When SrZn2As2 in P-3m1 is calculated with r2SCAN meta-GGA, the calculated least direct gap is 0.72 eV.

When Tl2SrSe2 in R-3m is calculated with r2SCAN meta-GGA, the electron-phonon coupling λ with 0.1 holes per atom in r2SCAN is 0.43, the logarithmic mean energy of the phonons that couple with 0.1 holes per atom in r2SCAN is 6.9 meV, the superconducting temperature by anisotropic theory with 0.1 holes per atom in r2SCAN is 0.5 K and the superconducting temperature with 0.1 holes per atom in r2SCAN is 0.4 K.

We ran r2SCAN meta-GGA on CuSiY in P63/mmc, No. 194 and found that its density is 5.37 g/cm³, its energy above competing phases is -66 meV/atom, its cohesive energy is 4.96 eV/atom and its states at Fermi level is 0.41 per eV per atom.

When 6H-BaRuO3 in P63/mmc is calculated with r2SCAN meta-GGA, the bulk modulus is 146 GPa.

We ran TASK on ordered AgInSe1.5S0.5 in C2, No. 5 and found that its calculated excess of the least direct gap over the band gap in TASK is 0.00 eV.

We ran r2SCAN meta-GGA on the (001) surface plane of InNi2Y2 in P4/mbm, No. 127 (non-spin-polarized) and found that its surface energy is 1.4 J/m².

We ran r²SCAN+rVV10 on PbHo3Te2 in Immm and found that its density is 9.17 g/cm³ and its states at Fermi level is 0.30 per eV per atom.

When N5Zr4 in C2/m, No. 12 is calculated with r2SCAN meta-GGA, the bulk modulus is 217 GPa.